rhombohedral Ti3Nb3Bi2 [R32]
functional: SevenNet-0 (machine-learned potential)
bulk modulus B_0: 115 GPa

BiSbSe3 [R3m]
functional: PET-OMat-S+D3(BJ) (machine-learned potential)
bulk modulus B_0: 39 GPa

monoclinic LiAg3Cl4 [C2/m]
functional: PBE
bulk modulus B_0: 38 GPa

Mg3Zn2Cd3S8 [Pm]
functional: PET-OMAD-S+D3(BJ) (machine-learned potential)
bulk modulus B_0: 66 GPa

hexagonal NbMoN2 [P63/mmc]
functional: PBE
bulk modulus B_0: 330 GPa

tetragonal IrPdGe [P4/nmm]
functional: SevenNet-l3i5 (machine-learned potential)
remark: doubtful: the cell is unstable against strain in DFT
bulk modulus B_0: 142 GPa

Mg3CdO4 [Pm-3m]
functional: PBE
bulk modulus B_0: 143 GPa

orthorhombic TiSiO4 [Cmmm]
functional: SevenNet-0 (machine-learned potential)
bulk modulus B_0: 240 GPa

tetragonal ordered SnCd0.5Zn0.5O2 [P4/mmm]
functional: PBEsol
bulk modulus B_0: 125 GPa

ZrSiN2O [Cc]
functional: PBEsol
bulk modulus B_0: 131 GPa

rhombohedral MgZnHfSnO6 [R3]
functional: PBEsol
bulk modulus B_0: 176 GPa

ferroelectric LiTaO3 [R3c]
functional: LDA
bulk modulus B_0: 141 GPa
measured: bulk modulus = 126.36 GPa (trigonal, 298 K, adiabatic, Hill average of single-crystal elastic constants)

L10 PdNi
functional: MEAM (force field)
bulk modulus B_0: 188 GPa

Fe3Pt2Pd3Ni4 [P2/m]
functional: EAM (force field)
bulk modulus B_0: 171 GPa

cubic ordered Al0.25Ga0.75As [Pm-3m]
functional: r²SCAN
bulk modulus B_0: 86 GPa

BiSbSTe2 [R3m]
functional: PBE+D3(BJ)
bulk modulus B_0: 40 GPa